Simulation summary

## Hg₈Bi (P1̄, triclinic)
r2SCAN+rVV10 results
elongation of the equilibrium shape: 1.06
flatness of the equilibrium shape: 1.05
share of the equilibrium shape on its main form of face: 22 %
mean surface energy of the equilibrium shape: 0.457 J/m²
formation energy of a 5 nm particle: 0.123 eV per atom

## MnCo7 (Im-3m)
DFT (r2SCAN) results
largest atomic moment: 3.40 μB
magnetisation: 2.19 T
size of the spin polarisation at Fermi level: 59 %
lead of parallel spins over the best other order: 188 meV per magnetic atom

## ScCu₆Si₂ (P4/mmm, tetragonal)
DFT (r2SCAN) results
shear modulus: 48 GPa
Young's modulus: 129 GPa

## Sc3ZrO (P4/mmm)
DFT (r2SCAN) results
flatness of the equilibrium shape: 1
elongation of the equilibrium shape: 1.01

## Lu₁₆Bi₁₅AuO₄₈ (P1, triclinic), spin polarisation off
DFT (r2SCAN) results
energy of formation: -2.5 eV/atom

## CoGaAl (Pnma, orthorhombic)
DFT (r2SCAN) results
bulk modulus: 115 GPa

## Mg₆PdIn₃ (P2₁/m, monoclinic)
r2SCAN+rVV10 results
energy of formation: -0.2 eV/atom

## Zr₂₇SbTe₂₆ (P6̄m2, hexagonal), spin polarisation off
DFT (r2SCAN) results
volume: 24 Å³/atom